First-principles data

HSE06 on r²SCAN+rVV10 geometries gives a free-standing (111) film of 2 cation layers cut from polar orthorhombic (Pca21) HfO2 (polar axis c, with 4 × (O replaced by 2 F) on each face per 45 Å² cell) (remark: not checked against measurements; it may have no barrier to the lower form; only metastable; the k-mesh can miss a band edge) an ionisation energy (polarization's positive face) of 10.43 eV, an ionisation energy (polarization's negative face) of 10.87 eV, an electron affinity (polarization's positive face) of 4.25 eV, an electron affinity (polarization's negative face) of 4.69 eV and a calculated band gap (counting any surface states) of 6.18 eV.
r²SCAN+rVV10 predicts that the band of the bend of OH bonded to Ga and In (mixed with the bend of OH bonded to two Zn; the 3rd highest in wavenumber of 4 such; one mode per cell) at the reacting site before the step O-H* + MoO2Cl2 → O-MoO2Cl* + HCl on amorphous InGaZnO4 surface model (OH coverage = 6.9 nm⁻²) (cell area 1.2 nm²) (remark: one small patch, and a learned potential made the glass) has a share of the named motion in the band of 79 %.
LAK on r²SCAN geometries gives an O atom (bonded to 1 In and 3 Zn; 3.34 Å from the defect) at interstitial H (charge -1; as H on metal; nearest metals Zn at 1.7 Å, Zn at 1.7 Å, Zn at 2.5 Å, Zn at 2.7 Å and In at 3.0 Å) in amorphous InGaZnO_x (In/Ga/Zn molar ratio 2/1/3) (remark: such values missed their lab check; a learned potential made the glass; usually not the lowest form at this charge; includes a lasting rearrangement of the glass) a quadrupole coupling C_Q of ¹⁷O of -2.81 MHz.
r²SCAN on HSE06 geometries gives the Zr_Al–Si_Al complex in AlN (aluminum nitride) (charge +1, spin 1/2, about C1 symmetry, nucleus: Al with 4 N at 1.88 to 1.90 Å, 3.28 Å from the atom with the most spin) a quadrupole coupling eQVzz/h of ²⁷Al of -1.71 MHz and a net spin on the atom (in its Voronoi cell) of 0.009 electrons.
optB88-vdW//rev-vdW-DF2 predicts that adsorbed layer of N atoms on Si/Ti-terminated Ti5Si3(0001) (surface cell area 1.44 nm²) (remark: not checked against measurements) has a mean formation energy per adsorbate (2.1 per nm², against N2(g)) of -4.36 eV and a mean formation energy per adsorbate (4.2 per nm², against N2(g)) of -3.06 eV.
r²SCAN with a full core hole gives an O atom (neighbours Ga at 1.83 Å (which has 4 O), Zn at 1.89 Å (3 O), In at 2.11 Å (5 O); 3.67 Å from the defect) at an O vacancy (charge +2; the missing O was bonded to 1 In and 2 Zn; nearest metals Zn at 2.0 Å, Zn at 2.4 Å, In at 2.7 Å, Ga at 3.1 Å and Ga at 3.5 Å) in amorphous InGaZnO_x (In/Ga/Zn molar ratio 1/1/2) (1 eV line broadening, absolute energy scale set by the measured peak of ZnO) (remark: such values missed their lab check; a learned potential made the glass) an onset of the O K-edge absorption (where the cross-section reaches 0.25 Mb) of 531.94 eV, a centroid of the O K-edge absorption (over 528 to 548 eV) of 538.80 eV, a peak energy of the O K-edge absorption (1st of 5 peaks) of 533.0 eV, a peak energy of the O K-edge absorption (2nd of 5 peaks) of 534.7 eV, a peak energy of the O K-edge absorption (3rd of 5 peaks) of 537.3 eV and a peak energy of the O K-edge absorption (4th of 5 peaks) of 539.9 eV.
DD-PBE0 on HSE06 geometries predicts that the Mg_Ga–C_O complex in monoclinic gallium(III) oxide (charge +2, spin 1/2, on the O site with 3 Ga at a mean 1.91 Å and the Ga site with 6 O at a mean 2.00 Å, about C1 symmetry, nucleus: Ga with 3 O at 1.81 to 1.86 Å and 1 C at 2.01 Å, 2.01 Å from the atom with the most spin) (remark: the isotropic part lacks core polarization) has an isotropic ⁶⁹Ga hyperfine coupling a of 60.6 MHz and an axial ⁶⁹Ga hyperfine coupling b (A∥ = a + 2b) of 15.4 MHz.
r²SCAN+rVV10 gives a ferroelectric Pca2_1 ZrO2(001) film sandwiched between Mo(110) electrodes under short-circuit conditions (8 cation planes thick, bcc Mo strained to fit the film, abrupt single-domain model, polarization counted from cubic fluorite, with 1 O added for each outermost cation at its top interface, polarized away from the top interface, planes counted from the interface that the polarization points away from) (remark: not checked against measurements) a density of states at the Fermi level in cation plane 1 of 0.026 per eV per cation, a density of states at the Fermi level in cation plane 2 of 0.0015 per eV per cation, a density of states at the Fermi level in cation plane 3 of 0.00011 per eV per cation, a density of states at the Fermi level in cation plane 4 of 1.1e-05 per eV per cation, a density of states at the Fermi level in cation plane 5 of 4.5e-05 per eV per cation and a density of states at the Fermi level in cation plane 6 of 0.00064 per eV per cation.